We ran rev-vdW-DF2 on substitutional Hf on one Si site 0.4 Å below the Si-terminated TaSi2(10-12) surface (remark: this method missed its lab check on pure metals) and found that its Hf_Si defect formation energy with chemical potentials from solid Hf and solid Si is 0.85 eV and its seg. energy (ref. like site at depth 4.2 Å, negative favors this site) is -0.67 eV.
When Cl in place of one Si atom 3.0 Å below the Co/Si-terminated CoSi(100) surface is calculated with r2SCAN+rVV10 on rescaled rev-vdW-DF2 geometries (remark: the same calculation in rev-vdW-DF2 missed its lab check on pure metals; the slab may have a lower magnetic state; the clean slab may be magnetic), the reaction energy for substituting Cl for Si, consuming HCl(g) and yielding ½ H2(g) and Si(s) is 5.09 eV.
We ran rev-vdW-DF2 on C_Al in RuAl(110) (Al/Ru-terminated, site depth 4.2 Å) (off-site relaxation of C) (remark: this method missed its lab check on pure metals) and found that its C-on-Al formation energy E_form (chemical potentials: gas-phase CH4 − 2 H2 for C, elemental solid for Al) is 4.74 eV.
When a single Ru-for-Nb substitution 3.3 Å under the terminating Si plane of NbSi2(10-12) is calculated with rev-vdW-DF2 (remark: this method missed its lab check on pure metals), the Ru_Nb defect formation energy with chemical potentials from solid Ru and solid Nb is 0.52 eV and the seg. energy (ref. like site at depth 4.1 Å, negative favors this site) is -0.23 eV.
We ran BEEF-vdW on rescaled rev-vdW-DF2 geometries on a substitutional Zn impurity at a lattice site 1.2 Å beneath the (110) surface of Rh (remark: the same calculation in rev-vdW-DF2 missed its lab check on pure metals) and found that its Zn_Rh defect formation energy with chemical potentials from solid Zn and solid Rh is -0.76 eV and its seg. energy (ref. like site at depth 5.2 Å, negative favors this site) is -0.19 eV.
When the (100) face of molybdenum with one fluorine atom incorporated substitutionally in its first atomic layer (off-site relaxation of F) is calculated with r2SCAN+rVV10 on rescaled rev-vdW-DF2 geometries (remark: the same calculation in rev-vdW-DF2 missed its lab check on pure metals; metastable, as the impurity lies lower away from the site), the reaction energy for substituting F for Mo, consuming HF(g) and yielding ½ H2(g) and Mo(s) is -0.57 eV and the seg. energy (ref. like site at depth 4.6 Å, negative favors this site) is -4.71 eV.
We ran DFT (r2SCAN) on substitutional bismuth on an tungsten site in a-W2N (average over sites) (remark: not checked against measurements; a learned potential made the glass) and found that its substitution energy with bulk Bi and bulk W as reference states is 2.60 eV.
When N in place of one Si atom 5.0 Å below the Ni/Si-terminated NiSi(010) surface (axes b < a < c) is calculated with rev-vdW-DF2 (remark: this method missed its lab check on pure metals), the N-on-Si defect formation energy E_f (chemical potentials: gas-phase NH3 − 3/2 H2 for N, elemental solid for Si) is 3.72 eV.